Simulation summary

We ran LAK on r2SCAN geometries on an O atom (bonded to 2 In, 1 Ga and 1 Zn; 3.90 Å from the defect) at an O vacancy (charge 0; the missing O was bonded to 2 Ga and 1 Zn; nearest metals Ga at 1.4 Å, Zn at 1.4 Å, Ga at 2.1 Å, Zn at 3.5 Å and Zn at 3.6 Å) in amorphous InGaZnO4 (cooled at 3 K/ps) (remark: such values missed their lab check; a learned potential made the glass) and found that its quadrupole coupling C_Q of ¹⁷O is -2.32 MHz.